compound	system	functional	remark	combined formation (lowest) and long-range migration energy, E_f + E_b, in the +2 charge state [eV]
V_O defect in amorphous InGaZnO4 with a low density of 5.24 g/cm³	168-atom model no. 5, E_F = E_CBM, chemical potential from ½O2	HSE06 (relaxed in HSE06)	a learned potential made the glass; not checked against measurements; the highest saddle's energy is only estimated; corrected for the glass's own relaxation	4.24